SrNi4O8 in R-3m, No. 166, magnesium at the nickel position (Mg(Ni)) (site 1 of 2), Mg doping level: 25%; GGA-PBEsol; length of lattice vector a: 5.682 angstrom; c: 17.75 angstrom; average bond length at the dopant site (6 nearest neighbors): 2.011 angstrom; volume change per atom: 2.111 %
HfTi3Al2C2 in P3m1, No. 156; r²SCAN+SOC; average DOS within approximately ±0.4 eV of the Fermi level: 0.353 states/eV per atom
Mg2CdZnO4 in Pm, neutral Mg-on-Cd antisite (site 2 of 2), 32-atom cell, from the pure elements; MACE-MPA-0 (machine-learned potential); E_form: -3.4 eV
MnAg8Cu2 in C2/m; LDA (remark: doubtful: it includes the strain energy of another functional's geometry); E_form: 0.2 eV per atom
AgZnGaS3 in Cm, No. 8, (010) surface, t_film = 7.6 Å; HSE; γ_surf: 0.3 J m-2
In5Ga3As3Sb5 in Cm, No. 8, sulfur at the arsenic position (S(As)) (site 1 of 3), 1-in-6 replacement; r²SCAN; calculated HOMO-LUMO gap: 0.000 eV
Co4PdPt5Ni2 in P1; SevenNet-l3i5 (machine-learned potential); elastic-constant Debye temperature T_D: 298.0 K
Sn2GeSiO8 in Imm2, No. 44, lead at the tin position (Pb(Sn)) (site 2 of 2), 1-in-8 replacement; r²SCAN; length of lattice vector a: 6.430 angstrom; b-axis length: 6.487 angstrom; c: 6.003 angstrom; average bond length at the dopant site (6 nearest neighbors): 2.109 angstrom; volume change per atom: 1.074 %
Ca2Pd3Au in R-3m, neutral C interstitial, 24-atom cell; r²SCAN+rVV10+SOC; average DOS within approximately ±0.4 eV of the Fermi level: 0.366 states/eV per atom
Sn2PtS2Se4 in P3m1, No. 156, neutral selenium vacancy (V(Se)) (site 2 of 4), 36-atom cell, chemical potentials of the pure elements; HSE (remark: doubtful: it includes the strain energy of another functional's geometry); E_form: 1.3 eV
YAsO in Imm2, No. 44, (100) surface, t_film = 3.9 Å; LDA; calculated E_g^dir: 0.599 eV
Pb5CdS6 in C2/m, No. 12, (010) surface, t_film = 6.2 Å; MACE-MPA-0 (machine-learned potential); γ_surf: 0.4 J m-2
TiMo3Se3Te5 in P1, No. 1; HSE; average DOS within approximately ±0.4 eV of the Fermi level: 0.301 states/eV per atom
Y6PdCu5 in Cmmm, No. 65, manganese at the copper position (Mn(Cu)) (site 2 of 3), 1-in-15 replacement; PET-OMat-S (machine-learned potential); substitutional energy: 1.0 eV
Rh6Al2B in Fm-3m, (111) surface, 18.0 Å film; SCAN+rVV10; E_vac − E_F: 5.0 eV
copper bismuth oxide in I4/mmm, No. 139, (100) surface, t_film = 7.8 Å; LDA (remark: doubtful: it includes the strain energy of another functional's geometry); γ_surf: 1.0 J m-2